Task: estimate the PET-OMat-S (machine-learned potential) result for hexagonal lutetium indium gallium oxide (LuIn2GaO6) (space group P-6m2).
Answer: lowest optical phonon frequency at Γ (imaginary shown as negative) 61.22 1/cm

Task: estimate the DFT-r2SCAN result for YPt5Al2 (space group I4/mmm).
Answer: lowest optical phonon frequency at Γ (imaginary shown as negative) 73.31 1/cm

Task: estimate the DFT-HSE06 result for cinnabar-phase cadmium(II) telluride.
Answer: lowest optical phonon frequency at Γ (imaginary shown as negative) 22.71 1/cm

Q: What does PET-OMat-S (machine-learned potential) give for monoclinic VHf2CN2 (space group Cm)?
A: The lowest optical phonon frequency at Γ (imaginary shown as negative) is 124.9 1/cm.

Task: estimate the DFT-PBEsol result for tetragonal titanium gallium antimonide (Ti2GaSb3) (space group P-4m2).
Answer: lowest optical phonon frequency at Γ (imaginary shown as negative) 89.89 1/cm

Task: estimate the PET-OMAD-S+D3(BJ) (machine-learned potential) result for monoclinic sulfuryl azide fluoride (space group Cc) (at 0.5 gigapascals).
Answer: lowest optical phonon frequency at Γ (imaginary shown as negative) 47.24 1/cm

Task: estimate the HSE06+D3(BJ) result for black P (space group Cmce) (-1.5% uniaxial strain along [100]).
Answer: lowest optical phonon frequency at Γ (imaginary shown as negative) 84.41 1/cm

Q: What does DFT-r2SCAN give for Lu2C3N6 (space group C2/m)?
A: The lowest optical phonon frequency at Γ (imaginary shown as negative) is 85.18 1/cm, the mean phonon thermal conductivity κ_ph at a temperature of 300 K is 9.465 W/mK and the isotropic average of the lattice thermal conductivity tensor at room temperature in the absence of isotopic disorder is 9.470 W/mK.

Task: estimate the DFT-PBEsol result for WZnAl2 (space group I-4m2) (+2% biaxial strain in the (001) plane, other dimensions held).
Answer: lowest optical phonon frequency at Γ (imaginary shown as negative) 132.0 1/cm

Q: What does DFT (LDA) give for RbPBr6 (space group C2/m) (+3% biaxial strain in the (001) plane)?
A: The lowest optical phonon frequency at Γ (imaginary shown as negative) is 27.91 1/cm.

Task: estimate the DFT-r2SCAN result for marcasite-type ruthenium dinitride (at 9 gigapascals).
Answer: lowest optical phonon frequency at Γ (imaginary shown as negative) 193.4 1/cm

Task: estimate the DFT-r2SCAN result for trigonal rubidium aluminum fluoride (Rb2AlF6) (space group P-3m1).
Answer: lowest optical phonon frequency at Γ (imaginary shown as negative) 52.63 1/cm